Computed values

r2SCAN molecular dynamics gives one impact of a neutral 5 eV Cl atom on fluorinated monoclinic HfO2(-111) with 18.3 × 10¹⁴ F atoms/cm² (incident along the normal, aimed at a point 0.1 Å from the highest Hf atom, on a line that passes 0.54 Å from F 1.8 Å above the top and 0.10 Å from Hf at the top, slab at 0 K) (remark: the total energy wasn't well conserved; one trajectory, not a mean) a maximum recoil energy of any O target atom of 0.16 eV, a maximum recoil energy of any Hf target atom of 0.30 eV and a maximum recoil energy of any F target atom of 3.01 eV.

r2SCAN molecular dynamics predicts that the recoil ejection of Si from the surface of reconstructed a-SiO2 surface with OH (kick along the outward normal to the Si atom and not to its ligands, which has 4 Si-O bonds to the surface or its ligands and lies 2.57 Å below the highest atom, 1.45 nm² cell at 0 K, one trajectory after a recoil of 29.8 eV, the departing fragment being the kicked atoms with any ligands that hung on them, less any that have broken away) (remark: a learned potential made the glass) has a Δz_frag at t = 5.92 fs of 0.51 Å, a Δz_frag at t = 12.6 fs of 1.04 Å, a Δz_frag at t = 19.4 fs of 1.53 Å, a Δz_frag at t = 27.54 fs of 2.06 Å, a Δz_frag at t = 35.98 fs of 2.55 Å and a Δz_frag at t = 45.77 fs of 3.07 Å.